Q: What does DFT (r2SCAN) give for LaMgAg in P-6m2?
A: The lightness (L*) is 85, the a* value is -1, the b* is 14 and the C*ab is 14.